DFT results

AlRh4Ti5 (P4/mmm, tetragonal), at the lattice parameters of Ti5Mo4Al / HSE06 / theoretical band gap: 0.00 eV
Sc2S2Te (Immm, orthorhombic) / TPSSh / theoretical band gap: 1.47 eV
VTa2HfS8 (P2/m, monoclinic) / HSE03 / theoretical band gap: 0.00 eV
Ti6C3S2 (C2/m, monoclinic), +2% (100) biaxial strain, out-of-plane dimension fixed / HSEsol / theoretical band gap: 0.00 eV
Li2CdSTe (P3m1) / HSE06 / theoretical band gap: 2.41 eV
AlGaBSb3 (Cm, monoclinic) / M06-SX / theoretical band gap: 0.71 eV
SnPbSeTe (P4/nmm), +1.5% biaxial strain in the (001) plane, other dimensions held / r2SCAN+rVV10 / theoretical band gap: 0.22 eV
Al3Cu8CoTi4 (P4/mmm, tetragonal), +1.6% (001) biaxial strain, out-of-plane dimension fixed / HSE06 / theoretical band gap: 0.00 eV
Sr2Zn3Cd5 (P-4m2) / HSE06 / theoretical band gap: 0.00 eV
CB4Cl6O (R3m, rhombohedral), at 1 GPa / r2SCAN+D4 / theoretical band gap: 4.44 eV
C6H4F4Br2P2 (P-1), at 3 GPa / HSE06+D3 / theoretical band gap: 3.27 eV
GaHg2AgS2Se2 (Cm, monoclinic) / LDA / theoretical band gap: 0.00 eV